Simulation summary

Calculations on substitutional Cl at the O site in a-InGaZnO with In:Ga:Zn = 4:1:1 (at an O site originally bonded to Ga at 2.00 Å, Zn at 2.07 Å, In at 2.27 Å, In at 2.30 Å) with DD-PBE0 (remark: a learned potential made the glass; not checked against measurements; one site in one model) yield a reaction energy ΔE for V_O (charge +2) + ½Cl2 → filled site (charge +1) with E_F at the conduction band minimum (negative if favourable) of -1.49 eV.